Simulation summary

PET-OMat-S (machine-learned potential) predicts that a neutral Si vacancy (site 3 of 9) in Ge7Si9 [Cm] (48-atom cell, Si-rich) has an E_form of 2.9 eV.

SevenNet-l3i5+D3(BJ) (machine-learned potential) predicts that a neutral Cd-on-Sn antisite in Ag2CdSnSe4 [Pm] (32-atom cell, from the pure elements) has an E_form of 0.3 eV.